monoclinic Fe$_2$Si$_2$O$_7$ [C2/m, no. 12] | r2SCAN+U | density 3.94 g/cm³ | E$_{hull}$ (compound itself excluded from the hull) 42 meV/atom
AgCuGaAlS4 [P2221], (110) surface | r2SCAN+rVV10 | surface energy per unit area 0.7 J/m²
tetragonal Ga$_7$Cu$_2$Co(001) [P4/mnc, no. 128], slab: large | r2SCAN | adsorption energy E$_{ads}$ of H at the r2SCAN level -0.63 eV | *CH$_3$ adsorption energy ΔE from r2SCAN 0.26 eV | r2SCAN adsorption energy of H relative to that of CH$_3$ -0.88 eV
Sc3Pb2N2 [P-3m1] | r2SCAN+rVV10 | mean atomic volume 17 A^3/atom